crystal & space group & case & functional & remark & surface formation energy [J m⁻²] \\
\hline
Fe2PdNi6 & C2/m & (001) surface, 21.4 Å film & EAM (force field) & - & 2.06 \\
TiV$_{5}$(110) slab & C2/m, No. 12 & 3.6 Å slab & HSE & doubtful: it includes the strain energy of another functional's geometry & 2.61 \\
RbTlZn$_{2}$Sb$_{2}$(11-20) slab & P-3m1, No. 164 & 4.5 Å slab & r²SCAN & - & 0.40 \\
Ti2VN3 & P21/m & (010) surface, 8.8 Å film & PET-OMAD-S (machine-learned potential) & - & 2.68 \\
Ir5Rh4 & I4/mmm & (001) surface, 3.8 Å film & r2SCAN+SOC & doubtful: it includes the strain energy of another functional's geometry & 2.88 \\
HfNb$_{5}$C$_{4}$(100) slab & C2/m, No. 12 & 19.9 Å slab & HSE & doubtful: it includes the strain energy of another functional's geometry & 2.36 \\
β-Po(10-10) slab & - & 8.2 Å slab & r²SCAN & doubtful & 0.11 \\
Sr2ZnPAs & P21/m & (100) surface, 7.0 Å film & HSE & - & 0.36 \\
Ti3MoPt & Cmcm & (001) surface, 4.4 Å film & DFT-LDA & doubtful: it includes the strain energy of another functional's geometry & 2.50 \\
Au$_{5}$Ag$_{2}$(001) slab & C2/c, No. 15 & 7.5 Å slab & PET-MAD-S 1.6 (machine-learned potential) & - & 1.02 \\
YGeS(101) slab & P4/nmm, No. 129 & 10.3 Å slab & PET-OMAD-S (machine-learned potential) & - & 1.08 \\
SrAu$_{3}$Sn$_{3}$(001) slab & Pmmn, No. 59 & 9.5 Å slab & r2SCAN+SOC & doubtful: it includes the strain energy of another functional's geometry & 0.48 \\
InAl$_{8}$(001) slab & I4/mmm, No. 139 & 4.0 Å slab & vdW-DF2 & doubtful: it includes the strain energy of another functional's geometry & 0.40 \\
BaSrCuGe(11-20) slab & R3m, No. 160 & 8.6 Å slab & optB88-vdW & doubtful: it includes the strain energy of another functional's geometry & 0.60 \\
NbCoCuIn & F-43m & (110) surface, 6.5 Å film & GGA-PBEsol & - & 1.91 \\
α-Rb$_{2}$Te(001) slab & - & 10.9 Å slab & PET-OMat-S (machine-learned potential) & - & 0.17 \\
In2Ga3AsSb4 & Imm2 & (100) surface, 6.6 Å film & r2SCAN+SOC & doubtful: it includes the strain energy of another functional's geometry & 0.53 \\
Ca$_{4}$Mg(110) slab & P-42$_{1}$c, No. 114 & 19.9 Å slab & HSE & doubtful: it includes the strain energy of another functional's geometry & 0.44 \\
6R-CaSi$_{2}$(11-20) slab & - & 7.7 Å slab & HSE & doubtful: it includes the strain energy of another functional's geometry & 0.99 \\
Ga$_{2}$STe$_{2}$(100) slab & Imm2, No. 44 & 6.2 Å slab & GGA-PBEsol & - & 0.40 \\
NaO(11-20) slab & P6$_{3}$/mmc, No. 194 & 9.2 Å slab & r2SCAN+D4 & - & 0.88 \\
CoPt$_{2}$Ni(100) slab & I4/mmm, No. 139 & 9.4 Å slab & HSE & doubtful: it includes the strain energy of another functional's geometry & 1.95 \\
Co$_{2}$NiGa$_{3}$(110) slab & P4/mmm, No. 123 & 3.9 Å slab & PET-OMat-S (machine-learned potential) & - & 1.37 \\
MnMoP$_{2}$(11-20) slab & P6$_{3}$/mmc, No. 194 & 4.8 Å slab & HSE12 & doubtful: it includes the strain energy of another functional's geometry & 1.83 \\